DFT results

r2SCAN+U gives Mg2MnO4 (space group Cmmm) a maximum local moment m_max of 2.65 μ_B, a magnetization of 0.00 T and an energy change from FM to the most stable non-FM ordering of -2.1 meV per magnetic atom.
r2SCAN predicts that CsLaOs2O7 (space group P4/mmm) has a maximum local moment m_max of 0.97 μ_B, a magnetization of 0.00 T and an energy change from FM to the most stable non-FM ordering of -79 meV per magnetic atom.
r2SCAN gives V2FeB2 (space group P4/mbm) a maximum local moment m_max of 2.12 μ_B, a magnetization of 0.00 T, an abs(P(EF)) of 0.0 % and an energy change from FM to the most stable non-FM ordering of -44 meV per magnetic atom.
r2SCAN+U gives Li2NiMnTi2O8 (space group C2/m) a maximum local moment m_max of 2.63 μ_B, a magnetization of 0.00 T and an energy change from FM to the most stable non-FM ordering of -22 meV per magnetic atom.